{"formula": "Pd3PtNi4Ge2Ti2", "sg": "I4mm, #107", "xc": "optPBE-vdW", "remark": "doubtful: the average over energy may be far from the value at the Fermi level itself, and can even change the other way", "near-Fermi-level density of states (DOS, window half-width ≈ 0.4 eV) [states/eV per atom]": 0.557}
{"formula": "InSn", "sg": "P-6m2, #187", "case": "point defect Cd_In, site fraction 1/18", "xc": "r²SCAN", "avg. dopant–NN distance (12 neighbors) [Å]": 3.321, "relative variation of the volume per atom [%]": -0.337}
{"formula": "Mn8CN", "sg": "Fm-3m, #225", "xc": "r²SCAN", "D_calc [g/cm3]": 6.000, "average nearest-neighbor distance ⟨dNN⟩ [Å]": 2.157, "lattice parameter a [Å]": 8.017, "average distance from N to its 6 nearest neighbors [Å]": 1.982, "average distance from C to its 6 nearest neighbors [Å]": 2.027}
{"formula": "AlB2-type CrB2", "sg": "P6/mmm", "case": "Lu substituting for Cr, 1 in 8", "xc": "r²SCAN", "lattice parameter a [Å]": 3.004, "c-axis length [Å]": 3.151, "avg. dopant–NN distance (12 neighbors) [Å]": 2.410, "relative variation of the volume per atom [%]": 4.821}
{"formula": "Pt3Cu8", "sg": "C2/m, #12", "case": "point defect C_i^{×}, 33-atom host supercell, Pt-rich regime", "xc": "PET-MAD-S 1.6 (machine-learned potential)", "E_form [eV]": 2.25}
{"formula": "AuAg2InSn", "sg": "Fmm2, #42", "xc": "RPA@r2SCAN", "remark": "doubtful: the cell and its end members may not have kept one structure", "mixing enthalpy with respect to I4mm AuAg2In2 and I4mm AuAg2Sn2 [meV per atom]": 25.88}
{"formula": "zinc blende InSb", "case": "point defect Se_In, site fraction 1/16", "xc": "HSE06", "calculated largest energy gap near the Fermi level [eV]": 0.802, "calculated E_LUMO − E_HOMO [eV]": 0.000, "measured": "undoped InSb (zincblende, F-43m): band gap = 0.17 eV (300 K)"}
{"formula": "RuCoGa2", "sg": "Fm-3m", "case": "(110) surface, 6.2 Å film", "xc": "r2SCAN+rVV10", "WF [eV]": 4.84}
{"formula": "AuIn3", "case": "slab cut parallel to the (100) plane, approx. thickness 10 Å, Cu instead of the outermost In", "xc": "GGA-PBEsol", "remark": "doubtful: the cells may differ in a second way, such as a distortion that only some of them made, so their differences needn't come from the stated change", "near-Fermi-level density of states (DOS, window half-width ≈ 0.2 eV) [states/eV per atom]": 0.480}
{"formula": "ZrSnS3Se", "sg": "Imm2, #44", "case": "point defect v_Sn^{×}, 24-atom cell, μi = μi(pure element)", "xc": "AM05", "remark": "doubtful: it includes the strain energy of another functional's geometry", "E_form [eV]": 2.79}
{"formula": "TaW3Se6Te2", "sg": "Pmm2, #25", "case": "point defect Bi_Se (site 1 of 3), 2.78% Bi doping", "xc": "rVV10", "near-Fermi-level density of states (DOS, window half-width ≈ 0.4 eV) [states/eV per atom]": 0.366}
{"formula": "MgMn2Cl6", "sg": "C2/m, #12", "xc": "r²SCAN", "remark": "not the ground state", "maximum local spin moment [Bohr magnetons]": 4.567}